DFT results

Formula  Functional  Remark  Energy relative to the P213 structure [meV/atom]
B2 cobalt monosilicide  revPBE  doubtful: it includes the strain energy of another functional's geometry  202.5